Calculated properties

L12-ordered Au3Cu by PBE → G_VRH 26.79 GPa, isotropic Young's modulus in the Voigt–Reuss–Hill (VRH) scheme 75.29 GPa, c11 150.2 GPa, c12 123.3 GPa, c44 42.37 GPa, isotropic Poisson ratio (VRH) 0.405
In4SbAs3 (space group P-43m) by PBE (remark: doubtful) → G_VRH 17.69 GPa, isotropic Young's modulus in the Voigt–Reuss–Hill (VRH) scheme 46.91 GPa, c11 61.66 GPa, c12 36.57 GPa, c44 22.27 GPa, isotropic Poisson ratio (VRH) 0.326
AlGa2ScN4 (space group Pm, No. 6) by PET-OMAD-S (machine-learned potential) → G_VRH 77.57 GPa, isotropic Young's modulus in the Voigt–Reuss–Hill (VRH) scheme 202.2 GPa
CrHf3N4 (space group Pm-3m, No. 221) by SevenNet-l3i5 (machine-learned potential) → G_VRH 94.73 GPa, isotropic Young's modulus in the Voigt–Reuss–Hill (VRH) scheme 251.0 GPa, c11 434.6 GPa, c12 140.5 GPa, c44 70.05 GPa, isotropic Poisson ratio (VRH) 0.325
hexagonal diamond Si (space group P63/mmc) by PBEsol → G_VRH 60.06 GPa, isotropic Young's modulus in the Voigt–Reuss–Hill (VRH) scheme 148.5 GPa, c11 184.2 GPa, c12 54.60 GPa, c13 38.94 GPa; vs experiment: Si (Fd-3m): shear modulus 66.2 GPa, Young's modulus 161 GPa (polycrystal, polysilicon)
Ni2PdCo (space group I4/mmm, No. 139) by SevenNet-0 (machine-learned potential) → G_VRH 54.54 GPa, isotropic Young's modulus in the Voigt–Reuss–Hill (VRH) scheme 149.8 GPa, c11 233.4 GPa, c12 200.6 GPa, c13 173.0 GPa, c33 227.5 GPa
nickel by PET-OMat-S (machine-learned potential) → G_VRH 92.99 GPa, isotropic Young's modulus in the Voigt–Reuss–Hill (VRH) scheme 242.6 GPa, c11 283.4 GPa, c12 168.1 GPa, c44 128.2 GPa, isotropic Poisson ratio (VRH) 0.304; vs experiment: shear modulus 77 GPa (annealed), Young's modulus 205 GPa (fcc, 288 K), C11 250 GPa (298 K), C12 152 GPa (single crystal, 298 K), C44 122 GPa (single crystal, 298 K, zero magnetic field), Poisson's ratio 0.312 (fcc)
B2 AgSc by PET-OMat-S (machine-learned potential) → G_VRH 23.00 GPa, isotropic Young's modulus in the Voigt–Reuss–Hill (VRH) scheme 62.74 GPa, c11 89.70 GPa, c12 70.57 GPa, c44 40.80 GPa, isotropic Poisson ratio (VRH) 0.364
InGaAlP3 (space group P3m1) by GFN1-xTB (tight binding) → G_VRH 33.05 GPa, isotropic Young's modulus in the Voigt–Reuss–Hill (VRH) scheme 85.86 GPa, c11 119.1 GPa, c12 48.69 GPa, c13 42.48 GPa, c33 135.8 GPa
tantalum monoarsenide (space group I4_1md, No. 109) by r²SCAN → G_VRH 102.2 GPa, isotropic Young's modulus in the Voigt–Reuss–Hill (VRH) scheme 259.6 GPa, c11 312.7 GPa, c12 158.2 GPa, c13 126.0 GPa, c33 261.4 GPa
tin(IV) oxide (space group Fd-3m, No. 227) by rigid-ion Morse (force field) → G_VRH 14.17 GPa, isotropic Young's modulus in the Voigt–Reuss–Hill (VRH) scheme 40.03 GPa, c11 85.95 GPa, c12 71.71 GPa, c44 22.39 GPa; vs experiment: SnO2 (P42/mnm): Young's modulus 263 GPa (298 K); SnO2 (cassiterite (rutile structure), P42/mnm): shear modulus 101.8 GPa (298 K, isotropic average)
Ti2LiTe4 (space group Fd-3m, No. 227) by MACE-MPA-0 (machine-learned potential) → G_VRH 11.93 GPa, isotropic Young's modulus in the Voigt–Reuss–Hill (VRH) scheme 32.69 GPa, c11 53.34 GPa, c12 36.20 GPa, c44 14.89 GPa
ordered Cd0.5Zn0.5S (space group Pmc2_1, No. 26) by PBE → G_VRH 23.20 GPa, isotropic Young's modulus in the Voigt–Reuss–Hill (VRH) scheme 61.74 GPa, isotropic Poisson ratio (VRH) 0.331, vL (polycrystal) 4.582 km s⁻¹, S-wave velocity of the polycrystalline material 2.305 km s⁻¹
Ni2Co5Fe7 (space group P2/m, No. 10) by EAM (force field) → G_VRH 60.33 GPa, isotropic Young's modulus in the Voigt–Reuss–Hill (VRH) scheme 161.8 GPa, isotropic Poisson ratio (VRH) 0.341, vL (polycrystal) 5.477 km s⁻¹, S-wave velocity of the polycrystalline material 2.689 km s⁻¹, elastic Debye temperature θD 399.3 K
InSr2PO6 (space group Fm-3m, No. 225) by SevenNet-0 (machine-learned potential) → G_VRH 90.67 GPa, isotropic Young's modulus in the Voigt–Reuss–Hill (VRH) scheme 227.8 GPa, c11 265.6 GPa, c12 101.1 GPa, c44 96.75 GPa
CsPbCl3 (space group Pm-3m), on the lattice of CsPbBr3 by RPBE → G_VRH 6.27 GPa, isotropic Young's modulus in the Voigt–Reuss–Hill (VRH) scheme 15.33 GPa, c11 19.27 GPa, c12 4.17 GPa, c44 5.54 GPa; vs experiment: unstrained CsPbCl3 (cubic perovskite, Pm-3m): shear modulus 5.67 GPa (single crystal, 323 K, isotropic Hill average from single-crystal elastic constants, ultrasonic pulse)